r2SCAN meta-GGA predicts that a Ga atom (bonded to 4 O at 1.82 to 1.85 Å) in underdense amorphous InGaZnO₄ of density 5.24 g/cm³ (pristine, quenched model 5) (remark: such values missed their lab check; a learned potential made the glass) has a ⁷¹Ga C_Q of -13.5 MHz and a ηQ of 0.29.
r2SCAN meta-GGA gives Hf at the coincidence interface of Cu(111) with bcc Ta(110) (substituting for Cu 3.2 Å from the interface plane, one solute atom per 0.78 nm², matched at 14:10 surface cells, rotated by 10.2°, Ta strained by 3.1% and -2.7%) (remark: not checked against measurements; an idealized interface, with no sites tried inside the Ta) an energy of the segregated solute minus that of the solute on a substitutional site in bulk Cu of -0.36 eV.
transition-state theory on rev-vdW-DF2//r²SCAN+rVV10 predicts that the reaction O-H* + Ru(acac)2(CO)2 → O-Ru(acac)(CO)2* + Hacac (Ru(acac)2(CO)2 = bis(acetylacetonato)dicarbonylruthenium) at a full inhibitor layer of acetic acid (bound by AcOH + OH* → C2H3O2* + H2O; 3.4 per nm²), less one molecule per cell, on amorphous SiO2 with 4.1 OH per nm² (1.45 nm² cell, gas at 10 Pa) (remark: not checked against measurements; one patch of a glass that a learned potential made; the slab has a lower form; with estimated vibrations) has a log10(r_net / s⁻¹) per site at 150 °C, competing reactions neglected of -10.7, a log10(r_net / s⁻¹) per site at 250 °C, competing reactions neglected of -9.4 and a log10(r_net / s⁻¹) per site at 350 °C, competing reactions neglected of -8.4.
r²SCAN+rVV10 on r²SCAN geometries gives a single Al impurity atom in low-density glassy SiO₂ (q = 0 e, averaged over the simulation cells) (remark: not checked against measurements; the glass is a bond-switching model) an overall barrier to travel 10 Å from the most stable position of 2.29 eV.
HSE06 on r²SCAN geometries predicts that an O atom (bonded to 2 Ga and 1 Zn at 1.85 to 1.99 Å) in amorphous Ga-Zn oxide (Ga:Zn = 2:1) (defect-free, quenched sample 1) (remark: such values missed their lab check; a learned potential made the glass) has an oxygen-17 quadrupolar coupling C_Q of 4.55 MHz.
DD-PBE0 on HSE06 geometries predicts that manganese at an interstitial site (Mnᵢ) in Si (charge +1, spin 2, about C3v symmetry, nucleus: Si with 4 Si at 2.34 to 2.41 Å and 1 Mn at 2.47 Å, 2.47 Å from the atom with the most spin, mean of 3 alike) has a site spin magnetisation (Voronoi-cell integration) of 0.061 electrons.
rev-vdW-DF2 on r²SCAN+rVV10 geometries predicts that a lone platinum (Pt) atom on free-standing monolayer h-BN with a six-atom vacancy (one ring) singly H-terminated at each of 6 rim atoms (remark: the same calculation in r2SCAN+rVV10 missed its lab check; the highest hop lies on one face, not in the crossing) has a transition-state energy for penetration relative to the free atom of -1.42 eV and a saddle-point energy for permeation through the sheet, relative to an adatom on the pristine sheet of 0.36 eV.
PW6B95-D3(BJ)//ωB97X-D3(BJ) predicts that the gas-phase reaction Hf(CH3O)3Cp + SiH(OSiH3)3 → Hf(Si(OSiH3)3)(CH3O)2Cp + CH3OH (second reactant: a molecular model of a hydride; surface modeled: silica) (remark: not checked against measurements) has a 298 K reaction enthalpy of 138.4 kJ mol⁻¹.
HISS predicts that an O vacancy with added N near the interface of amorphous Al2O3 on amorphous InGaZn4O7 (0.2 Å into the amorphous Al2O3 from interface 1) (remark: one site in one model; the same calculation in HSE06 missed its lab check) has a (+1/-1) charge transition level above the a-InGaZn₄O₇ VBM of 1.67 eV.
B3LYP-D4/C-PCM gives H₃O⁺-assisted Ga–As bond oxidation by H₂O₂ in aqueous solution for the Ga(OH)₂(H₂O)-AsH₂ cluster model of GaAs (stepwise oxidation mechanism, with 3 additional explicit waters, etchant as a preformed complex at 1 M) (remark: this method missed its lab check; B3LYP-D4 and ωB97M-V disagree, so the saddle may be misplaced; the metal has fewer neighbors than in many solids, so may react far more easily than its film; the metal may hold too few waters; ωB97M-V's barriers on metals are below measured ones) a rise in G at 25 °C evaluated between the same two points as the ωB97M-V barrier of 87.4 kJ mol⁻¹.
HSE06 on r²SCAN geometries predicts that an additional nickel atom in the amorphous Al₂O₃ matrix (most stable site in each amorphous cell, cell-averaged) (remark: not checked against measurements; a learned potential made the glass) has a charge-state transition level (2+/+) referenced to the VBM of 2.88 eV, a charge-state transition level (+/0) referenced to the VBM of 4.33 eV and a charge-state transition level (0/−) referenced to the VBM of 4.70 eV.
HSE06 (relaxed in HSE06) predicts that fluorine interstitial defect in a-In-Zn-O, In/Zn = 2/1 (site of a three-coordinate fluoride anion at charge -1, F bound to two Zn atoms at 2.04 and 2.26 Å and one In at 2.25 Å, Fermi energy at the conduction band edge, with respect to ½F₂) (remark: a learned potential made the glass; not checked against measurements; one site in one model) has a formation energy of the defect in the -1 charge state of -2.76 eV.
r²SCAN ΔSCF on r²SCAN+rVV10 geometries predicts that a surface Mo atom (bonded to H and 10 Mo, and to C of the adsorbate; 0.1 Å above the adsorbate-free surface's top heavy atom; one of 2 alike) beside reacted C2H4 (split into C2H2 (on Mo) and 2 × H (on Mo)) on adsorbate-free Mo(110) (θ = 0.89 nm⁻²) (remark: other products may be lower) has an EB(Mo 3d5/2) (EF = 0, calibrated to one experimental line) of 227.98 eV, a Mo 3d5/2 BE shift from the substrate signal of 0.08 eV, an initial-state term of ΔEB(Mo 3d5/2) relative to the substrate line of 0.20 eV and a final-state contribution to the Mo 3d5/2 core-level shift relative to the substrate peak of -0.12 eV.
rev-vdW-DF2 predicts that a single Rh adatom on bare NiSi(010), in the setting Pnma, whose b is the shortest axis (remark: the same calculation in r2SCAN+rVV10 missed its lab check on metal adatoms; the thin slab distorts; the surface is metastable, as it has a lower form) has an adsorption energy relative to the free atom (negative = bound) of -6.996 eV.
RPBE//r²SCAN+rVV10 gives the reaction Zn* + F* + H(Me2amd)(g) → Zn(Me2amd)* + HF(g) (Me2amd = N,N'-dimethylacetamidinate) at a top Zn atom (originally bonded to 4 F and 1 O) on fluorinated w-ZnO(101̄0) (11.9 F/nm²) (in-plane supercell area: 1.34 nm2) (remark: not checked against measurements; the surface is metastable, as it has a lower form) a ligand uptake energy (negative = exothermic) of 0.50 eV.
transition-state theory on rev-vdW-DF2//r²SCAN+rVV10 predicts that the reaction O-H* + MoO2Cl2 → O-MoO2Cl* + HCl at a full inhibitor layer of 1,2,4-triazole (bound by triazole + OH* → C2H2N3* + H2O; 2.7 per nm²), less one molecule per cell, on amorphous Al₂O₃ with 7.2 OH/nm² (1.11 nm² surface unit cell, gas-phase pressure of 10 Pa) (remark: not checked against measurements; one patch of a glass that a learned potential made; the slab has a lower form; with estimated vibrations) has an Arrhenius activation energy of the reaction from the adsorbed state at 400 °C of 0.65 eV, a log10(k/s⁻¹) from the adsorbed state at 400 °C of 8.3 and a log10 of the reactive sticking probability at 400 °C of -0.1.
PBEsol on r²SCAN geometries gives H on O's site (1.1 Å outside the electrode's outer plane that the polarization points towards; nearest its centre are H at 0.0 Å, W at 2.0 Å and W at 2.0 Å) in a stack of orthorhombic Hf0.5Zr0.5O2 between W(001) electrodes with 6.0 more O per nm² (remark: atoms' shifts narrowly missed their lab check; one small model of the interface; the stack has a lower, rebuilt form; includes a wider rearrangement of the stack) an initial-state W 4f core-level shift (CLS) in binding energy due to the defect for a single atom at 2.0 Å from its centre (lower in value of 2 inequivalent sites there) of -0.43 eV, an initial-state W 4f BE shift due to the defect for the atom with the higher of 2 distinct values 2.0 Å from its center of 0.01 eV, a defect-induced initial-state Zr 3d CLS of a single atom at 2.4 Å from the centre of the defect of 0.14 eV, an initial-state O 1s core-level shift (CLS) in binding energy due to the defect for a single atom at 2.5 Å from its centre (lower in value of 2 inequivalent sites there) of -0.05 eV, an initial-state O 1s BE shift due to the defect for the atom with the higher of 2 distinct values 2.5 Å from its center of 0.04 eV and a defect-induced initial-state O 1s CLS of a single atom at 2.6 Å from the centre of the defect of 0.49 eV.
transition-state theory on r²SCAN+rVV10 predicts that Mo(CO)6 adsorbed on a full inhibitor layer of butyltrihydroxysilane (bound by Si(nBu)(OH)3 + NH2* → SiC4H11O3* + NH3; 3.4 per nm²) on amorphous Si₃N₄ with surface densities of 4.3 NH₂ and 4.3 NH per nm² (1.16 nm² surface unit cell, gas-phase pressure of 10 Pa) (remark: not checked against measurements; one patch of a glass that a learned potential made; the slab has a lower form; with estimated vibrations) has a log10 of the equilibrium site occupancy (fraction of sites) by the intact molecule at 250 °C, neglecting reactions of -8.7.
DFT-LDA gives yttrium-doped wurtzite AlN (8.33% of cation sites) ((0001) film, biaxial strain ε = 0%, one Al₄₄Y₄N₄₈ quasirandom cell, no domain walls) (remark: not checked against measurements) a piezoelectric stress constant e33 of 1.87 C/m², a piezoelectric stress constant e31 of -0.73 C/m², a piezoelectric stress constant e15 of -0.38 C/m² and an effective piezoelectric stress coefficient e31,f of a clamped film of -1.45 C/m².
PBE0-D3(BJ)//ωB97X-D3(BJ) gives SiF(OSiH₃) → Si(OSiH₃) + F (gas phase) (remark: not checked against measurements) a bond dissociation energy D_0 of 6.33 eV.
PBE0-D3(BJ)//ωB97X-D3(BJ) gives the gas-phase dipolar dissociation e⁻ + NbF → Nb⁺ + F⁻ + e⁻ (remark: not checked against measurements; an atom's spin-orbit lowering may be too small) a 0 K thermochemical threshold energy of 9.35 eV.
r2SCAN meta-GGA predicts that hydrogen interstitial defect in a-In-Zn-O, In/Zn = 1/3 (OH species in charge state +1, O–Zn bond length 1.97 Å, O–In bond length 2.10 Å, nonbonded H···O 1.59 Å to the next O) (remark: a learned potential made the glass; this method's wavenumbers just missed their lab check) has a harmonic ν(O-H) of 2823 1/cm, an oxygen–hydrogen bond length of 1.011 Å and a net charge on H by Bader partitioning of 0.62 e.
r²SCAN+rVV10//rev-vdW-DF2 predicts that Al(CH₃)F on Ru(0001) (remark: the same calculation in rev-vdW-DF2 missed its lab check; some starts fell apart, so it may be short-lived) has a formation energy ΔEf with respect to solid aluminum and gaseous CH₄, HF and H₂ of -2.57 eV.
PBE0-D3(BJ) on r²SCAN+rVV10 geometries predicts that the reaction Si-CH3 + HCl → Si-Cl + CH4 of one molecule with one Si-CH3 bond in hydrogenated amorphous silicon carbonitride (SiCN:H) with 39% H (modelled as Si36N22C28H54) (at one 1.87 Å bond picked for a low transition state, with the attacked Si bonded to 1 N and 3 C, and the leaving C to 3 H and 1 Si at angles of 111°, 111° and 112° to the bond) (remark: barely checked against measurements; the glass is a bond-switching model; probably about 0.2 eV too low, to judge by coupled cluster on molecules; the highest of 2 saddles; a higher saddle may lie on the way) has a TS energy (relative to the isolated molecule and bare glass) of 0.67 eV and an ETS − E(lowest state of the molecule beside the bond) of 0.94 eV.
PBEsol (partly with r²SCAN force constants) + T-matrix and Boltzmann transport gives an indium dopant on a carbon site (InC) in 4H-SiC (4H, C(h) site, charge state +2, 3 unpaired electrons, free-carrier scattering neglected, defect concentration 1×10²⁰ cm⁻³) (remark: the same calculation in r2SCAN missed its lab check on dopants that give free carriers; the defect's scattering is probably a little low; leaves out scattering by the defect's spin or reorientation; from a small supercell, whose images affect the defect strongly) a κL (⊥ c, 300 K) of 141 W/(m K) and a lattice thermal conductivity along the c axis at 300 K of 128 W/(m K).
r²SCAN+rVV10 gives polar orthorhombic (Pca21) Hf0.5Zr0.5O2 with In on 12.5% of the cation sites and Nb on 12.5% of the cation sites (stress-free, one quasi-random Hf12Zr12In4Nb4O64 cell) an effective coordination number (ECN) of In of 6.5, an average bond length of In of 2.192 Å, an effective coordination number (ECN) of Hf of 6.7, an average bond length of Hf of 2.130 Å, an effective coordination number (ECN) of Zr of 6.7 and an average bond length of Zr of 2.142 Å.
BEEF-vdW on rev-vdW-DF2 geometries predicts that an ordered monolayer of the carboxylic acid C11H5F17O2 (R-COOH → RCOO* + H*, R = 1H,1H,2H,2H-perfluorodecyl, H* on a surface anion) on unmodified HfO₂(001) in the monoclinic phase (2-molecule cell, 2.53 molecules/nm²) (remark: this kind of calculation missed its lab check; such changes were mostly too negative; includes a rearrangement of the surface) has a ΔΦ (vacuum level shift, no band bending) of -0.88 eV.
r²SCAN-D4//ωB97X-D3(BJ) predicts that the gas-phase oxidative addition MoCp2 + SiH4 → MoH(SiH3)Cp2 (remark: the same calculation in ωB97M-V missed its lab check on activation energies; part of the path wasn't followed, so the barrier may be higher) has a transition-state enthalpy at 298 K (relative to the separated reactants, triplet path) of 28.2 kJ/mol.
HSE06 on r²SCAN geometries gives an O atom (bonded to 4 In; 2.81 Å from the defect) at interstitial H (charge -1; as a hydroxyl; nearest metals In at 2.4 Å, In at 2.4 Å, In at 2.5 Å, In at 2.9 Å and Ga at 3.0 Å) in amorphous multicomponent oxide with In, Ga and Zn cations in a mole ratio of 4:1:1 (remark: such values missed their lab check; a learned potential made the glass; metals trap two of the electrons, and in HSE06 such forms are almost never as stable as charge +1; includes a lasting rearrangement of the glass) an oxygen-17 quadrupolar coupling C_Q of -2.39 MHz.
CCSD(T)//ωB97X-D3(BJ) predicts that the electron-induced heterolytic cleavage FeO(OH)₂ → Fe(OH)₂⁺ + O⁻ in the gas phase (remark: not checked against measurements; some of this molecule's thresholds have a large triples correction) has a 0 K thermochemical threshold energy of 10.59 eV.
r²SCAN + transition-state theory with a kT/h prefactor gives regular O atom near the a-Al₂O₃/a-InGaZnO₄ interface (3.8 Å into the amorphous InGaZnO4 from interface 1, total charge +1, reaction: O-H → H on another O, sought towards the channel's middle) (remark: one path at one site in one model; not checked against measurements) a log10 kr (s⁻¹, ZPE-corrected, T = 125 °C) of -1.2 and a log10 kr (s⁻¹, ZPE-corrected, T = 400 °C) of 4.8.
harmonic transition-state theory on rev-vdW-DF2 predicts that loss of one Cl atom from adsorbed SiCl₃F to the surface, forming SiCl₂F* and Cl*, on Si-terminated CoSi₂(111) (remark: this method missed its lab check on barriers) has a log10 k_fwd (s⁻¹) at 200 °C of 1.0, a log10 k_fwd (s⁻¹) at 300 °C of 3.0, a log10 k_fwd (s⁻¹) at 400 °C of 4.3, a log10(k_rev/s⁻¹) at 300 °C, per site at unit coverages of -3.6 and a log10 of the reaction probability per gas-surface collision at 300 °C of -10.1.